With r2SCAN+rVV10, we obtain for monoclinic C13H15NOS2 [P2_1, monoclinic] a magnitude of e²qQ/h at the N site of 3.49 MHz and a highest ν_NQR(N) of 2.75 MHz.